First-principles data

one Fe atom on free-standing monolayer 1H-MoSe2 with O in place of one Se of the upper face, where it lands from above by r2SCAN+rVV10 (remark: this method missed its lab check) -> Δz from the sheet mid-plane (positive upward) 2.63 Å
Ir single atom on a free-standing 1H-WSe2 monolayer with a single O-for-Se substitution in the top Se layer, adsorption minimum, atom coming from beneath the sheet by r2SCAN+rVV10 (remark: this method missed its lab check) -> Δz from the sheet mid-plane (positive upward) -2.71 Å
Bi single atom on a free-standing 1H-MoS2 monolayer with a single O-for-S substitution in the top S layer, adsorption minimum, atom coming from beneath the sheet by r2SCAN+rVV10 (remark: this method missed its lab check) -> Δz from the sheet mid-plane (positive upward) -4.55 Å
K single atom on a free-standing 1H-MoTe2 monolayer with a single O-for-Te substitution in the top Te layer, at the energy maximum along the penetration reaction coordinate by r2SCAN+rVV10 -> Δz from the sheet mid-plane (positive upward) -1.66 Å, electrons lost by K according to Bader charge analysis 0.72 e, Hirshfeld magnetic moment of K 0.01 Bohr magnetons, total magnetization 1 Bohr magnetons, nearest-neighbor K–O distance 2.68 Å, nearest-neighbor K–Te distance 2.85 Å